{"formula": "CuGa0.5B0.5Se2", "sg": "I-42d", "case": "random alloy", "xc": "r2SCAN meta-GGA", "V/N [Å³ per atom]": 19.3}
{"formula": "Sr₀.₆₆₇Ca₀.₃₃₃Ta₂O₆", "sg": "#62", "case": "random alloy", "xc": "r2SCAN meta-GGA", "V/N [Å³ per atom]": 12.9}